## fluorine substituting for oxygen in amorphous indium gallium zinc oxide (In:Ga:Zn = 1:3:6), at an O site originally bonded to Ga at 1.82 Å, Zn at 1.87 Å, Zn at 1.94 Å
HISS results
remark: a learned potential made the glass; not checked against measurements; one site in one model
Fermi level, counted upwards from the conduction band minimum, at which the ion takes two electrons and parts into a neutral O vacancy and a distant ion (charge +1): -0.46 eV

## substitutional F on the O site in amorphous In-Ga-O (In:Ga = 1:2), at an O site originally bonded to Ga at 1.85 Å, In at 2.12 Å, In at 2.19 Å, Ga at 2.21 Å
HISS results
remark: a learned potential made the glass; not checked against measurements; one site in one model
Fermi level, counted upwards from the conduction band minimum, at which the ion takes two electrons and parts into a neutral O vacancy and a distant ion (charge +1): 0.01 eV

## substitutional F on the O site in amorphous In-Ga-O (In:Ga = 1:1), at an O site originally bonded to In at 2.05 Å, In at 2.06 Å, In at 2.09 Å
DD-PBE0 results
remark: a learned potential made the glass; not checked against measurements; one site in one model
Fermi level, counted upwards from the conduction band minimum, at which the ion takes two electrons and parts into a neutral O vacancy and a distant ion (charge +1): -0.02 eV

## substitutional F on the O site in amorphous Ga-Zn-O (Ga:Zn = 1:2), mean over 3 sites with 2 Ga + 1 Zn around the replaced O
HSE06 results
remark: a learned potential made the glass; not checked against measurements
Fermi level, counted upwards from the conduction band minimum, at which the ion takes two electrons and parts into a neutral O vacancy and a distant ion (charge +1): 0.23 eV

## substitutional Cl on the O site in amorphous In-Zn-O (In:Zn = 5:1), at an O site originally bonded to In at 2.04 Å, In at 2.07 Å, In at 2.11 Å
HSE06 results
remark: a learned potential made the glass; not checked against measurements; one site in one model; it settled at another place or with other bonds
Fermi level, counted upwards from the conduction band minimum, at which the ion takes two electrons and parts into a neutral O vacancy and a distant ion (charge +1): 1.05 eV

## substitutional F on the O site in amorphous In-Ga-O (In:Ga = 2:1), at an O site originally bonded to Ga at 1.83 Å, In at 2.03 Å, In at 2.11 Å
HSE06 results
remark: a learned potential made the glass; not checked against measurements; one site in one model
Fermi level, counted upwards from the conduction band minimum, at which the ion takes two electrons and parts into a neutral O vacancy and a distant ion (charge +1): 0.85 eV

## substitutional fluorine impurity (F_O) in amorphous InGaZnO4, at an O site originally bonded to Ga at 1.91 Å, In at 2.14 Å, In at 2.26 Å, In at 2.33 Å
HSE06 results
remark: a learned potential made the glass; not checked against measurements; one site in one model
Fermi level, counted upwards from the conduction band minimum, at which the ion takes two electrons and parts into a neutral O vacancy and a distant ion (charge +1): 1.03 eV

## substitutional F on the O site in amorphous Ga-Zn-O (Ga:Zn = 5:1), at an O site originally bonded to Ga at 1.90 Å, Ga at 1.92 Å, Zn at 2.01 Å, Zn at 2.12 Å
HSE06 (relaxed in HSE06) results
remark: a learned potential made the glass; not checked against measurements; one site in one model; includes a lasting rearrangement of the glass
Fermi level, counted upwards from the conduction band minimum, at which the ion takes two electrons and parts into a neutral O vacancy and a distant ion (charge +1): 0.34 eV

## substitutional F on the O site in amorphous In-Zn-O (In:Zn = 2:1), at an O site originally bonded to Zn at 1.90 Å, In at 2.05 Å, In at 2.08 Å
DD-PBE0 results
remark: a learned potential made the glass; not checked against measurements; one site in one model; includes a lasting rearrangement of the glass
Fermi level, counted upwards from the conduction band minimum, at which the ion takes two electrons and parts into a neutral O vacancy and a distant ion (charge +1): 0.40 eV

## fluorine substituting for oxygen in amorphous indium gallium zinc oxide (In:Ga:Zn = 5:1:3), at an O site originally bonded to Zn at 1.91 Å, Zn at 1.98 Å, In at 2.29 Å, In at 2.50 Å
HSE06 results
remark: a learned potential made the glass; not checked against measurements; one site in one model; includes a lasting rearrangement of the glass
Fermi level, counted upwards from the conduction band minimum, at which the ion takes two electrons and parts into a neutral O vacancy and a distant ion (charge +1): 1.36 eV